{"compound": "CsCu(SO₄)₂", "space_group": "C2/m", "method": "r2SCAN", "nearest neighbours (S–O) [Å]": 1.45, "nearest neighbours (Cu–O) [Å]": 1.96, "nearest neighbours (Cs–O) [Å]": 3.14}
{"compound": "Cr₂Pd₂C", "space_group": "R-3m", "method": "r2SCAN", "nearest neighbours (Cr–C) [Å]": 1.99, "nearest neighbours (Cr–Pd) [Å]": 2.66}
{"compound": "Ca₂Au₃Zn₄In", "space_group": "P-4m2", "method": "r2SCAN", "nearest neighbours (Au–Zn) [Å]": 2.51, "nearest neighbours (Zn–In) [Å]": 2.69, "nearest neighbours (Ca–Au) [Å]": 3.24}
{"compound": "A15 Mo₃Pt", "space_group": "Pm-3n", "method": "r2SCAN", "nearest neighbours (Mo–Mo) [Å]": 2.49, "nearest neighbours (Mo–Pt) [Å]": 2.79}
{"compound": "Ba₃ScTe₂O₉", "space_group": "P-3m1", "method": "r2SCAN", "nearest neighbours (Te–O) [Å]": 2.05, "nearest neighbours (Sc–O) [Å]": 2.12, "nearest neighbours (Ba–O) [Å]": 2.96}
{"compound": "Zr2N", "space_group": "P-3m1", "method": "r2SCAN", "nearest neighbours (Zr–N) [Å]": 2.28}
{"compound": "Sc₂ZrAl₅", "space_group": "I4/mmm", "method": "r2SCAN", "nearest neighbours (Sc–Al) [Å]": 2.87, "nearest neighbours (Zr–Al) [Å]": 2.90}
{"compound": "Rb3LiNp2Se6", "space_group": "C2/m", "method": "r2SCAN+rVV10", "nearest neighbours (Np–Se) [Å]": 2.84, "nearest neighbours (Li–Se) [Å]": 2.93, "nearest neighbours (Rb–Se) [Å]": 3.37}
{"compound": "Ag11Sb3", "space_group": "Amm2", "method": "r2SCAN", "nearest neighbours (Ag–Ag) [Å]": 2.89, "nearest neighbours (Ag–Sb) [Å]": 2.96}
{"compound": "Cu₈Sn", "space_group": "I4/mmm", "method": "r2SCAN", "nearest neighbours (Cu–Cu) [Å]": 2.47, "nearest neighbours (Cu–Sn) [Å]": 2.65}
{"compound": "HfNb₂In", "space_group": "P4/mmm", "method": "r2SCAN", "nearest neighbours (Hf–In) [Å]": 2.90, "nearest neighbours (Nb–Nb) [Å]": 2.90}
{"compound": "TlPaOS2", "space_group": "P4/mmm", "method": "r2SCAN", "nearest neighbours (Pa–O) [Å]": 2.09, "nearest neighbours (Pa–S) [Å]": 2.68, "nearest neighbours (Tl–S) [Å]": 3.40}
{"compound": "KSnO₂", "space_group": "P-1", "method": "r2SCAN", "nearest neighbours (Sn–O) [Å]": 2.04, "nearest neighbours (K–O) [Å]": 2.61}
{"compound": "Hg₂As₃Cl", "space_group": "C2/c", "method": "r2SCAN+rVV10", "nearest neighbours (As–As) [Å]": 2.43, "nearest neighbours (Hg–As) [Å]": 2.52, "nearest neighbours (Hg–Cl) [Å]": 3.08}
{"compound": "K₂Ir(IO₃)₆", "space_group": "R-3", "method": "r2SCAN", "nearest neighbours (I–O) [Å]": 1.80, "nearest neighbours (Ir–O) [Å]": 1.99, "nearest neighbours (K–O) [Å]": 2.76}
{"compound": "Cs5PaS5", "space_group": "C2", "method": "r2SCAN+rVV10", "nearest neighbours (Pa–S) [Å]": 2.57, "nearest neighbours (Cs–S) [Å]": 3.34}
{"compound": "Hf₂VMn₃", "space_group": "R-3m", "method": "r2SCAN", "nearest neighbours (V–Mn) [Å]": 2.50, "nearest neighbours (Hf–Mn) [Å]": 2.92}
{"compound": "Sc2Mg2Zn", "space_group": "Cmmm", "method": "r2SCAN", "nearest neighbours (Sc–Zn) [Å]": 2.87, "nearest neighbours (Mg–Mg) [Å]": 3.14}
{"compound": "La₂CoPtC", "space_group": "P4/mmm", "method": "r2SCAN", "nearest neighbours (Co–C) [Å]": 1.81, "nearest neighbours (La–C) [Å]": 2.65, "nearest neighbours (La–Pt) [Å]": 3.21}
{"compound": "C₅H₁₀F₂N₂", "space_group": "C2/c", "method": "r2SCAN+rVV10", "nearest neighbours (C–H) [Å]": 1.09, "nearest neighbours (C–F) [Å]": 1.40, "nearest neighbours (C–N) [Å]": 1.40}
{"compound": "K₂YNpS₄", "space_group": "P2/m", "method": "r2SCAN+rVV10", "nearest neighbours (Y–S) [Å]": 2.76, "nearest neighbours (Np–S) [Å]": 2.81, "nearest neighbours (K–S) [Å]": 3.16}
{"compound": "NbFePt₆", "space_group": "P4/mmm", "method": "r2SCAN", "nearest neighbours (Nb–Pt) [Å]": 2.77, "nearest neighbours (Pt–Pt) [Å]": 2.77, "nearest neighbours (Fe–Pt) [Å]": 2.78}
{"compound": "ThCoC₂", "space_group": "Amm2", "method": "r2SCAN", "nearest neighbours (C–C) [Å]": 1.41, "nearest neighbours (Co–C) [Å]": 1.96, "nearest neighbours (Th–C) [Å]": 2.74}
{"compound": "CsCrCl₃", "space_group": "C2/c", "method": "r2SCAN+U+rVV10", "nearest neighbours (Cr–Cl) [Å]": 2.40, "nearest neighbours (Cs–Cl) [Å]": 3.56}